Sr3GaN3 (space group P63/m) by r²SCAN -> lattice contribution to the thermal conductivity at 300 K (directional average, single isotope per element, r2SCAN + BTE) 5.22 W/m·K, four-phonon contribution to the total scattering rate of heat-carrying phonons at 300 K (BTE, r2SCAN) 5 %
hexagonal Ca3Co(CN)3 (space group P63/m), temperature: 300 by r²SCAN -> lattice contribution to the thermal conductivity at 300 K (directional average, single isotope per element, r2SCAN + BTE) 2.08 W/m·K, fractional contribution of intermode tunnelling to κ_ph at T = 300 K from the phonon Boltzmann equation in r2SCAN 19 %, four-phonon contribution to the total scattering rate of heat-carrying phonons at 300 K (BTE, r2SCAN) 27 %